Calculated properties

In₂SeS [P3̄m1], -4.5% biaxial strain in the (0001) plane | GW (G0W0 from PBE) | theoretical minimum direct band gap 2.063 eV
TiTaAl2 [Pmmm], at 1.5 GPa | GGA-PBEsol | first-shell Al bond distance (max.) 2.838 Å | volume change -1.011 %
delta-HfN | GGA-PBEsol (remark: without LO-TO splitting) | top zone-centre optical mode 512 cm⁻¹
Ba3Zr2SnO9 [Pmm2], on the lattice of Ba3Ti2SnO9 | r²SCAN | CBM effective mass 0.51 m_0
Ga₄Sb₃P [P4̄3m], -0.5% biaxial strain in the (001) plane | GGA-PBEsol | density of states within about 0.2 eV of the Fermi energy 0.018 states/eV per atom | strain-induced change in total energy 0.583 meV/atom | average of the two in-plane principal stresses (tension taken as positive) -0.440 GPa
Hf₂ZrTiO₈ [P4̄2m], -3% biaxial strain in the (001) plane | GGA-PBE (remark: doubtful) | directional harmonic mean hole mass ⟨1/mh*⟩⁻¹ 2.574 m_0 | strain-induced change in total energy 28.09 meV/atom
Sn₂GeSi₃Sb₈ [Pm] | GGA-PBEsol | calculated density 5.349 g/cc | average nearest-neighbor distance 2.650 Å | unit-cell parameter a 10.28 Å | lattice constant b 3.990 Å | c 10.80 Å | conventional-cell β 106.5 degrees
InBAsSb [R3m] | PET-MAD-S 1.6 (machine-learned potential) (remark: doubtful: it relaxed to a cell whose proportions differ from the given one's by over 8%) | lowest optical phonon frequency at Γ (imaginary shown as negative) 28.29 cm⁻¹